r2SCAN+rVV10 run on NH2-covered α-cristobalite SiO2(101) (coverage 4.9 nm⁻²), reaction N-H* + ZrCl4 → N-ZrCl3* + HCl (first ligand exchange), calculated in a cell of 1.63 square nanometers (remark: the surface is metastable, as it has a lower form) finished: new Zr-N bond length in the product = 2.08 Å
r2SCAN+rVV10 run on amorphous Si3N4, surface groups: 4.3 NH2/nm² + 4.3 NH/nm², reaction N-H* + ZrCl4 → N-ZrCl3* + HCl, cell footprint 1.16 nm² (remark: its edge-sharing tetrahedra may be unusually reactive; one patch of a glass that a learned potential made; the slab has a lower form) finished: Zr–N bond length of the newly formed bond in the product = 2.06 Å